DFT results

PBEsol ΔSCF on r²SCAN+rVV10 geometries predicts that a C atom (bonded to 2 O and C) of intact adsorbed EtCOOH on dehydrated a-SiO2 (strained, exposed Si sites, 1.4 free OH nm⁻²) (surface concentration Γ = 0.69 nm⁻²) (remark: its lab check passed, but had no case like this; one small patch, and a learned potential made the glass; the surface is metastable, as it has a lower form; at best metastable, as a reacted form is lower; less sure, as electrons probably drifted into a level that the hole pulls down) has a C 1s binding energy (referenced to the vacuum level of the adsorbate-free surface, calibrated to one measured line) of 295.63 eV.